Computed values

Within r2SCAN ΔSCF on r2SCAN+rVV10 geometries, a surface Ga atom (bonded to 3 O, and to F of the adsorbate; 1.2 Å below the adsorbate-free surface's top heavy atom) beside intact adsorbed WF6 on bare amorphous InGaZnO4 (coverage 0.86 per nm²) (remark: its lab check passed, but had no case like this; one small patch, and a learned potential made the glass; partly dissociated, with a bond stretched by over 18%; a bond of the surface opens) is found to have a ΔE_B(Ga 2p3/2) relative to the substrate line of 1.10 eV, an initial-state contribution to the substrate-referenced gallium 2p3/2 binding-energy shift of 0.53 eV and a final-state contribution to the Ga 2p3/2 core-level shift relative to the substrate peak of 0.57 eV.

Within r2SCAN+rVV10, SiH₃Cl on the (0001) face of low-quartz SiO₂ bearing 9.7 geminal silanol groups per nm² (associative (non-dissociative) adsorption at 0.70 nm⁻²) is found to have a slab deformation energy of 0.01 eV, an adsorbate distortion energy of 0.00 eV, an interaction energy between the distorted adsorbate and distorted surface of -0.32 eV, an E_ads,nl (nonlocal dispersion part of the adsorption energy) of -0.17 eV, a ΔE_ZPE on adsorption of 0.03 eV and a largest harmonic wavenumber of the adsorbed species of 2266 cm-1.